DFT results

* dissociative electron attachment to gas-phase Si(SH)4 forming SH⁻ and Si(SH)3: ωB97M-V//ωB97X-D3(BJ) (remark: not checked against measurements) Eth (thermochemical, 0 K) 1.48 eV